Simulation summary

Crystal  Symmetry  System  Theory  M_tot per cell [μB]  Maximum spin magnetic moment on a single atom [μB]
W₃MoS₇Se  Pm  neutral W-on-S antisite (WS) (site 5 of 7), 24-atom supercell  rVV10  2  1.211